formula	case	functional	energy of zero-point vibrations [eV]
gaseous Ti(OMe)3(OSiMe3)⁺	doublet, cation of: trimethoxo(trimethylsiloxo)titanium	ωB97X-D3(BJ)	6.536